Computed values

Si2ON2 in Cmc21, Be on Si's site by HSE06 (remark: this charge state isn't settled) → nearest-neighbor Be-O distance (charge state +1) 1.53 Å, Be displacement from the ideal lattice site, charge state +1 0.03 Å, nearest-neighbor Be-O distance (charge state 0) 1.53 Å, Be displacement from the ideal lattice site, charge state 0 0.09 Å, nearest-neighbor Be-O distance (charge state -1) 1.56 Å, Be displacement from the ideal lattice site, charge state -1 0.10 Å
GaInZnO4 in R3m, Be_{In} defect by r2SCAN → nearest-neighbor Be-O distance (charge state 0) 1.62 Å, Be displacement from the ideal lattice site, charge state 0 0.84 Å, nearest-neighbor Be-O distance (charge state -1) 1.65 Å, Be displacement from the ideal lattice site, charge state -1 0.75 Å
anatase (TiO2), Be_{Ti} defect by DD-RSH-CAM (remark: this charge state isn't settled) → nearest-neighbor Be-O distance (charge state +4) 1.53 Å, Be displacement from the ideal lattice site, charge state +4 0.83 Å, nearest-neighbor Be-O distance (charge state +1) 1.60 Å, Be displacement from the ideal lattice site, charge state +1 0.75 Å, nearest-neighbor Be-O distance (charge state -2) 1.55 Å, Be displacement from the ideal lattice site, charge state -2 0.92 Å
cubic Y2O3, Be_{Y} defect, substitutional site 8a, coordination number 6 with O ligands, mean bond length at the site 2.28 Å by HSE06 (remark: this charge state isn't settled) → nearest-neighbor Be-O distance (charge state -1) 1.60 Å, Be displacement from the ideal lattice site, charge state -1 1.07 Å
orthorhombic ZrPbO3, Be_{Pb} defect, 4g Wyckoff position, first coordination shell of 4 oxygen atoms at an average distance of 2.50 Å by r2SCAN → nearest-neighbor Be-O distance (charge state 0) 1.55 Å, Be displacement from the ideal lattice site, charge state 0 1.37 Å, nearest-neighbor Be-O distance (charge state -2) 1.54 Å, Be displacement from the ideal lattice site, charge state -2 1.52 Å
B-Ta2O5, Be_{Ta} defect by HSE06 (remark: this charge state isn't settled) → nearest-neighbor Be-O distance (charge state 0) 1.57 Å, Be displacement from the ideal lattice site, charge state 0 0.94 Å, nearest-neighbor Be-O distance (charge state -3) 1.52 Å, Be displacement from the ideal lattice site, charge state -3 0.92 Å
o-HfO2 in Pca21, Be_{Hf} defect by DD-RSH-CAM (remark: this charge state isn't settled) → nearest-neighbor Be-O distance (charge state -2) 1.54 Å, Be displacement from the ideal lattice site, charge state -2 1.05 Å